HSE06 on r2SCAN geometries gives an O atom (bonded to 1 In and 2 Ga; 2.91 Å from the defect) at interstitial H (charge +1; as a hydroxyl; nearest metals Ga at 2.5 Å, Zn at 2.5 Å, Ga at 2.7 Å, Ga at 3.4 Å and In at 3.4 Å) in a-InGaZnO$_{4}$ (cooling rate 270 K/ps) (remark: such values missed their lab check; a learned potential made the glass) a ¹⁷O quadrupole coupling constant (C_Q) of 6.20 MHz.